DFT results

crystal, symmetry, case, functional, remark, result
gaseous AlH2Me⁻, -, "doublet, anion of: dihydrido(methyl)aluminium", ωB97X-D3(BJ), -, ZPVE 1.264 eV; lowest harmonic vibrational wavenumber 158 cm⁻¹; maximum harmonic wavenumber ν̃_max 3091 cm⁻¹
clean Si0.5Ge0.5(001)-2×1, -, "band of the Si-Si stretch of SiH bonded to two Cl and Si (mixed with the motion of the slab's own bonds; symmetric Si-Cl stretch of Cl bonded to Si; one mode per cell) at the reacting site after the step SiH2Cl2(g) → SiHCl2* + H* (at the two atoms of one dimer (bare Si and bare Si)), 2.5 nm² surface cell", rev-vdW-DF2, the product may have lower forms, mean bond distance of the stretching bonds 2.327 Å
organosilicate glass (SiCOH) with two methyl groups to three Si (modelled as Si27C18O45H54), -, "reaction Si-CH3 + H2 → Si-H + CH4 of one molecule with one Si-CH3 bond, at one 1.83 Å bond picked for a low transition state, with the attacked Si bonded to 3 O and 1 C, and the leaving C to 3 H and 1 Si at angles of 110°, 111° and 113° to the bond", r²SCAN+rVV10, the glass is a bond-switching model; other bonds change too, ZPE of the transition state minus that of the free gas and the empty glass 0.13 eV
amorphous 2:3:1 indium-gallium-zinc oxide, -, "O atom (bonded to 1 In and 2 Ga; 3.71 Å from the defect) at an O vacancy (charge 0; the missing O was bonded to 1 In and 2 Ga; nearest metals In at 1.4 Å, Ga at 2.0 Å, Ga at 2.5 Å, Zn at 3.5 Å and Ga at 3.5 Å)", HSE06 on r²SCAN geometries, such values missed their lab check; a learned potential made the glass, oxygen-17 quadrupolar coupling C_Q 3.78 MHz
homogeneous gas-phase protolytic reaction between HfF4 and N2H4 producing Hf(NH2NH)F3 and HF, -, -, PW6B95-D3(BJ)//ωB97X-D3(BJ), the same calculation in ωB97M-V missed its lab check on transition metals' reaction enthalpies, reaction enthalpy ΔHr (298 K) 57.7 kJ/mol
mono-Br-terminated Si(100)-(2×1) (one Br bonded to each dimer atom), -, "etch step (*Si)2(*SiBr)SiBr + Br2(g) → (*Si)2SiBr2 + *SiBr2 (Br2 breaking the Si-Si dimer bond), 1.18 nm² supercell", HSE06-D3(BJ)//r²SCAN+rVV10, r2SCAN+rVV10 missed its lab check on barriers; a lower path may exist, intrinsic barrier from the adsorbed state 1.01 eV; transition-state energy vs. reactants at infinite separation 0.73 eV; max_(i<j) (Ej − Ei) along the reaction path 1.01 eV
gas-phase dissociation MoO(Me-amd) → MoO + Me-amd, -, "Me-amd: N,N'-dimethylacetamidinato", CCSD(T)//ωB97X-D3(BJ), not checked against measurements; some of this molecule's thresholds have a large triples correction, bond cleavage energy at 0 K 4.70 eV
RuAl, Pm-3m, "free-standing 1.81 nm thick (111) film, 21 atomic layers, both faces Al-terminated, 300 K, current along [10-1]", r2SCAN, not checked against measurements, conductance per unit width in the ballistic limit (Fermi energy shifted by -0.2 eV) 21.3 G₀/nm; conductance per unit width in the ballistic limit (Fermi energy shifted by -0.1 eV) 20.3 G₀/nm; conductance per unit width in the ballistic limit (Fermi energy shifted by +0.1 eV) 17.9 G₀/nm; conductance per unit width in the ballistic limit (Fermi energy shifted by +0.2 eV) 15.9 G₀/nm
w-AlN:In with In at 4.17% of cation sites, -, "zero pressure, one Al46In2N48 SQS, single-domain state", r2SCAN, the same calculation in r2SCAN+rVV10 missed its lab check, "d33 4.9 pm/V; d31 -2.0 pm/V; d15 -2.6 pm/V; effective piezoelectric coefficient d33,f of a clamped film along c 3.76 pm/V"
isolated N⁰–Ba⁰ atom pair, -, "pair energy minus the sum of the isolated-atom energies, lowest state found", scalar-relativistic PBE0, not checked against measurements, interaction energy at a separation of 1.8 Å -2.435 eV
"InGaZnO4 (amorphous, low density, 4.75 g/cm³)", -, "O atom (of a hydroxyl; neighbours In at 2.24 Å (which has 6 O), In at 2.25 Å (6 O), In at 2.25 Å (5 O); H at 0.977 Å; 0.98 Å from the defect) at interstitial H (charge +1; as a hydroxyl; nearest metals In at 2.8 Å, In at 2.8 Å, Ga at 2.8 Å, In at 2.9 Å and Ga at 2.9 Å)", r²SCAN ΔSCF, "a learned potential made the glass; without the cell's charged background, about 0.2 eV higher per unit of positive charge", ΔEB(O 1s) with respect to the pristine-film O average 1.74 eV
m-phase HfO2(001) on an amorphous SiO2 layer, -, O atom (bonded to 1 H at 0.96 Å and 2 Hf at 2.09 to 2.11 Å; bonded to the added H; 0.3 Å into the monoclinic HfO2 from the interface) at interstitial H (charge +1; 0.4 Å into the amorphous SiO2 from the interface) in a stack, PBEsol ΔSCF on HSE06 geometries, atoms' shifts narrowly missed their lab check; one small model of the interface, O 1s BE shift vs. the same atom without the defect 2.63 eV; initial-state O 1s binding energy shift relative to the same atom in the defect-free structure 1.77 eV; final-state term of ΔEB(O 1s) relative to the same atom in the defect-free model 0.86 eV
amorphous 4:2:3 indium-gallium-zinc oxide, -, "O atom (neighbours Zn at 1.90 Å (which has 4 O), Zn at 1.95 Å (4 O), In at 2.20 Å (5 O), In at 2.32 Å (6 O); 2.52 Å from the defect) at an O vacancy holding one H (charge -1; as H on metal; the missing O was bonded to 1 In, 1 Ga and 2 Zn; nearest metals In at 1.4 Å, In at 2.1 Å, In at 2.1 Å, Zn at 3.0 Å and Ga at 3.4 Å)", r2SCAN, "not checked against measurements; a learned potential made the glass; metals trap two of the electrons, and in HSE06 such forms are almost never as stable as charge +1; without the cell's charged background, about 0.2 eV higher per unit of positive charge; with the core hole its sign may differ", initial-state O 1s core-level binding energy shift relative to the O average in the defect-free film -0.28 eV; initial-state ΔBE(O 1s) vs. the same atom without the defect -0.61 eV
a-SiO2 terminated by OH at an areal density of 4.1 nm⁻², -, "band of the rock of CH3 bonded to C (mixed with the O-C stretch of CH3 bonded to O; C-C stretch of CH2 bonded to C and Si; the higher in wavenumber of 2 such; one mode per cell) at the reacting site after the step O-H* + Si(nPr)(OMe)3 → O-Si(nPr)(OMe)2* + MeOH, 1.5 nm² surface cell", r²SCAN+rVV10, "such values missed their lab check in r2SCAN+rVV10; one small patch, and a learned potential made the glass; the product may have lower forms", harmonic frequency ω 1083 cm⁻¹
reaction Mo(N(CH3)2)* + O* → Mo(CH3NCH2)* + OH* on Mo(111), -, -, harmonic transition-state theory on optB88-vdW//rev-vdW-DF2, the same calculation in rev-vdW-DF2 missed its lab check on barriers, "base-10 logarithm of the per-site forward rate constant in s⁻¹ at 200 °C and unit coverages 2.2; base-10 logarithm of the per-site forward rate constant in s⁻¹ at 300 °C and unit coverages 4.0; base-10 logarithm of the per-site forward rate constant in s⁻¹ at 400 °C and unit coverages 5.3; log₁₀(k_−1/s⁻¹), reverse step, per site with θ = 1 for each reacting adsorbate, T = 300 °C 9.2"
the gas-phase reaction NiCl2(py) → NiCl2 + pyridine, -, py: pyridine, a collision-limit estimate on CCSD(T)//PBE0-D3(BJ), not checked against measurements; the program warned about an electronic state, log10 of the upper-bound first-order rate constant (s⁻¹) in the high-pressure limit at 200 °C 0.0; log10 of the upper-bound first-order rate constant (s⁻¹) in the high-pressure limit at 300 °C 3.0; log10 of the upper-bound first-order rate constant (s⁻¹) in the high-pressure limit at 400 °C 5.2
gas-phase reaction ZnEt2(NH2Me) → ZnEt2 + MeNH2, -, -, ωB97M(2)//PBE0-D3(BJ), not checked against measurements, bond strength as the dissociation enthalpy at T = 298 K 41.5 kJ/mol
a free-standing (111) film of 5 cation layers cut from polar orthorhombic (Pca21) ZrO2, -, "polar axis c, with 4 × (O replaced by NH) on each face per 46 Å² cell", PBEsol on r²SCAN+rVV10 geometries, not checked against measurements; sensitive to the arrangement of H, E_vac at the face with positive polarisation charge referenced to E_vac at the face with negative polarisation charge -1.17 eV
free-standing GaS monolayer with an O adatom, -, -, rev-vdW-DF2, the same atoms are lower as another defect; not checked against measurements, formation energy of the neutral defect relative to gas-phase O2 -0.29 eV
(110)-stacked superlattice of perovskite-structured SrTiO3 and BaZrO3, -, "1 and 1 cation planes in turn, stress-free, space group Fmm2, pseudocubic axes a ≤ b, single domain at 0 K and fixed strain", r²SCAN+rVV10 with PBEsol's Born charges and ε∞, "this method missed its lab check; the cell is polar, so this may be a frozen ferroelectric's response; omits the quantum motion that keeps real SrTiO3 non-polar", average static permittivity ⟨εs⟩ 49.7; total (electronic + ionic) out-of-plane dielectric constant 59.8; static dielectric constant along a 59.1; static permittivity εb 59.1; εc(0) 31.0
free-standing (01-11) film of 6 cation layers cut from hexagonal (P-3m1) La2O3, -, "indices based on a 3.9 × 3.9 × 6.1 Å unit cell, 2×1 supercell, coverage of 5 H2O per 55 Å² on each side", r²SCAN+rVV10, not checked against measurements, surface stress f along the 7.86 Å cell axis (f > 0 for tension) 0.87 N/m; tension-positive surface stress at right angles to the cell's 7.86 Å side -0.83 N/m; surface shear stress magnitude along the 7.86 Å cell vector 0.16 N/m
non-crystalline HfO2 layer over a non-crystalline In3GaZn2O8 underlayer, -, O atom (bonded to 1 Zn at 2.03 Å and 3 In at 2.06 to 2.25 Å; 4.9 Å into the amorphous In3GaZn2O8 from the interface) in a stack, r²SCAN ΔSCF on HSE06 geometries, atoms' shifts narrowly missed their lab check; one small model of the interface, core-level shift (CLS) of O 1s from its mean binding energy at interior sites of the amorphous In3GaZn2O8 0.23 eV
SiH2I2* ⟶ SiHI2* + H* at the Si-terminated (011) facet of IrSi (lattice constants b < a < c), -, -, rev-vdW-DF2, this method missed its lab check; it probably has a faster way to split, "intrinsic activation energy of the surface step, from the adsorbed reactant 0.02 eV; ETS relative to the gas-phase reactant -0.73 eV"
isolated He⁰–Sr⁰ atom pair, -, "lowest electronic state found, positive when Sr carries the partial positive charge", scalar-relativistic r²SCAN, -, dipole moment function μ(R) at R = 0.07 Å 0.39 D; dipole moment function μ(R) at R = 0.1 Å 0.10 D; dipole moment function μ(R) at R = 0.125 Å 0.27 D; dipole moment function μ(R) at R = 0.15 Å 0.25 D; dipole moment function μ(R) at R = 0.2 Å 0.35 D; dipole moment function μ(R) at R = 0.25 Å 0.45 D
self-trapped holes (a peroxide at charge +2) in amorphous In-Ga-Zn oxide (In:Ga:Zn = 2:1:1), -, mean over sites at the top of the valence band, r2SCAN, "a learned potential made the glass; not checked against measurements, and a related check on crystals missed", E_CBM - E(+2/0) 1.22 eV; E(+2/0) - E_VBM 0.01 eV
"SiH(NMe2)3 adsorbed on bare NiSi(010), in the setting Pnma, whose b is the shortest axis", -, "not dissociated, surface concentration 0.89E14 cm-2", vdW-DF2, "not checked against measurements; the thin slab distorts; the surface is metastable, as it has a lower form; at best metastable, as a reacted form is lower in r2SCAN+rVV10", binding energy to the surface (negative if bound) -0.71 eV
overlayer of (CH3)3CN on Si-terminated NbSi2(10-12), -, supercell area of 1.53 nm², RPBE//rev-vdW-DF2, not checked against measurements, "adlayer energy of formation normalized per adsorbate, 0.7 adsorbates per nm², reference gases CH4, NH3 and H2 3.46 eV; adlayer energy of formation normalized per adsorbate, 1.3 adsorbates per nm², reference gases CH4, NH3 and H2 3.45 eV; adlayer energy of formation normalized per adsorbate, 2.0 adsorbates per nm², reference gases CH4, NH3 and H2 3.56 eV; adlayer energy of formation normalized per adsorbate, 2.6 adsorbates per nm², reference gases CH4, NH3 and H2 3.64 eV; adlayer energy of formation normalized per adsorbate, 3.3 adsorbates per nm², reference gases CH4, NH3 and H2 3.96 eV; adlayer energy of formation normalized per adsorbate, 3.9 adsorbates per nm², reference gases CH4, NH3 and H2 4.37 eV"
t-phase Hf0.5Zr0.5O2 (P42/nmc) with 6.25% Sc (cation-site basis) and 1.56% compensating O vacancies (O-site basis), -, "εxx = εyy = 0% referred to the polar phase's (001) plane, this phase's own lowest-energy orientation, one SQS realization, Hf15Zr15Sc2O63", r²SCAN+rVV10, not checked against measurements, shortest pseudocubic lattice parameter 5.040 Å; intermediate pseudo-cubic cell parameter 5.061 Å; longest edge of the pseudocubic cell 5.241 Å
bare Cu(111), -, "surface Cu atom (bonded to 9 Cu, and to I of the adsorbate; 0.2 Å below the adsorbate-free surface's top heavy atom) beside intact adsorbed IF5, coverage 1.14 per nm²", r²SCAN ΔSCF on r²SCAN+rVV10 geometries, "its lab check passed, but had no case like this; partly dissociated, with a bond stretched by over 18%", "EB(Cu 2p3/2) (EF = 0, calibrated to one experimental line) 933.09 eV; binding energy offset of the copper 2p3/2 photoemission peak from the substrate's own peak 0.29 eV; initial-state contribution to the Cu 2p3/2 core-level shift relative to the substrate peak 0.20 eV; final-state term of ΔEB(Cu 2p3/2) relative to the substrate peak 0.09 eV"
gas-phase dissociation Si(allyl)Cl3 → Si(allyl)Cl2 + Cl, -, -, B2GP-PLYP-D3(BJ)//ωB97X-D3(BJ), not checked against measurements, bond cleavage energy at 0 K 4.71 eV
cubic diamond (carbon), -, "boron interstitial (B_i), charge +1, Cs but nearly C2v symmetry, local vibrational mode: the highest of 2, mainly a stretch of C-B", HSE06 at r²SCAN's lattice, the structure may be metastable in r2SCAN, harmonic frequency ω 1832 cm⁻¹
isolated Ca⁰–Tl⁰ atom pair, -, "pair energy minus the sum of the isolated-atom energies, lowest state found", scalar-relativistic CCSD(T), "not checked against measurements; lacks spin-orbit coupling, which matters here", interaction energy at a separation of 1.6 Å 20.74 eV; interaction energy at a separation of 1.8 Å 10.67 eV; interaction energy at a separation of 2 Å 5.497 eV; interaction energy at a separation of 2.2 Å 2.797 eV; interaction energy at a separation of 2.4 Å 1.423 eV; interaction energy at a separation of 2.6 Å 0.540 eV